{"formula": "Ca₂CoC₂N₂", "sg": "C2/c, #15", "xc": "LDA", "DOS near EF (about ±0.4 eV) [states/eV per atom]": 0.297}
{"formula": "V₂Pt", "sg": "I4/mmm, #139", "case": "(0 0 1) face, 11.8-Å-thick slab", "xc": "HSE", "work function φ [eV]": 4.59}
{"formula": "CuAl₂Se₄", "sg": "I4̄2m, #121", "xc": "PET-OMat-S (machine-learned potential)", "frequency of the lowest Γ-point optical mode (negative values denote imaginary frequencies) [cm-1]": 85.25}
{"formula": "LiLa₂FeO₆", "sg": "R3̄, #148", "case": "Ir_Fe center, 1-in-4 replacement", "xc": "r²SCAN", "remark": "not the ground state", "net magnetic moment of the simulation cell (spin only) [μ_B]": 11, "maximum atom-resolved spin moment [μ_B]": 2.433}
{"formula": "Ni2Ge3O8", "sg": "C2/m", "case": "(100) surface, 14.1 Å film", "xc": "TASK", "magnetization M [Bohr magnetons per atom]": 0.31}
{"formula": "hcp Ru", "sg": "P63/mmc", "case": "Y substituting for Ru, 1 in 36", "xc": "r²SCAN", "ΔE_sub [eV]": 1.51}
{"formula": "K₆Cd₆OCl₁₇", "sg": "C2, #5", "xc": "GGA-PBEsol", "maximum atom-resolved spin moment [μ_B]": 0.795}
{"formula": "La3Ni2Si3", "sg": "Cmcm", "xc": "HSE", "calculated E_gap [eV]": 0.00}
{"formula": "CaAgGe₂", "case": "(010) surface slab, thickness ≈ 8 Å, indices referred to the ordered cell, Cd substituted for the outermost Ag", "xc": "HSE", "calculated E_gap [eV]": 0.00}
{"formula": "Nb₄N₅", "sg": "I4/m, #87", "xc": "PBEsol+DMFT", "highest long-lived on-site d-electron moment in the paramagnetic (PM) phase [μ_B]": 0.046, "largest instantaneous d-shell magnetic moment [μ_B]": 1.551, "quasiparticle mass enhancement": 1.074}
{"formula": "beta-mercury sulfide", "sg": "F4̄3m, #216", "case": "Nb_Hg center, 1-in-16 replacement", "xc": "r²SCAN+D3(BJ)-ATM", "remark": "doubtful: the moment doesn't fit the electron count, so bands are partly filled on this k-mesh", "calculated energy gap between occupied and unoccupied states [eV]": 0.000}
{"formula": "Mo₂Ir₃B₅", "sg": "Imm2, #44", "case": "Cᵢ⁰ center, vs. pure elements, 50 atoms/cell", "xc": "r²SCAN", "ΔEf [eV]": 3.44}
{"formula": "V₃Ag₂", "sg": "I4/mmm, #139", "case": "(1 1 0) face, 8.5-Å-thick slab", "xc": "HISS", "DOS near EF (about ±0.2 eV) [states/eV per atom]": 0.494}
{"formula": "HfZr₂NbN₄", "sg": "R3̄m, #166", "xc": "PET-OMat-S (machine-learned potential)", "remark": "without LO-TO splitting", "maximum zone-center phonon frequency (no LO-TO splitting) [cm-1]": 510}
{"formula": "CuBiO₂", "sg": "Immm, #71", "case": "H_O center, 1-in-16 replacement", "xc": "HSE", "remark": "doubtful: it includes the strain energy of another functional's geometry", "ΔE_sub [eV]": 3.51}
{"formula": "La3Y2Se6", "sg": "C2/m", "case": "Te substituting for Se (next to 3 Y), 1 in 18", "xc": "rVV10", "remark": "doubtful: it relaxed to a cell whose proportions differ from the given one's by over 8%", "DOS near EF (about ±0.4 eV) [states/eV per atom]": 0.383}